{"formula": "Mg2SiGeP2As2", "sg": "P1", "case": "ordered P1 structure with 50% unlike-atom pairs", "xc": "optB86b-vdW", "remark": "doubtful: it includes the strain energy of another functional's geometry", "E − E(C2 order, 67% unlike pairs) [meV per atom]": 3.007}
{"formula": "RbLiH2Br2Cl2", "sg": "C2", "case": "C2 order with 22% unlike pairs", "xc": "HSE06", "E − E(C2 order, 67% unlike pairs) [meV per atom]": 14.51}
{"formula": "HgZnAs2P2", "sg": "C2", "case": "ordered C2 structure with 83% unlike-atom pairs", "xc": "SCAN+rVV10", "remark": "doubtful: it includes the strain energy of another functional's geometry", "E − E(C2 order, 67% unlike pairs) [meV per atom]": 17.59}